First-principles data

YFe3Ga2 (P6/mmm)
functional: r2SCAN
states at the Fermi level: 0.53 per eV per atom

PtYAs (No. 194)
functional: r2SCAN
states at the Fermi level: 0.23 per eV per atom

AlRu3Mn2 (No. 65)
functional: r2SCAN
states at the Fermi level: 0.64 per eV per atom

Na3Pt10Si5 (R32)
functional: r2SCAN
states at the Fermi level: 0.35 per eV per atom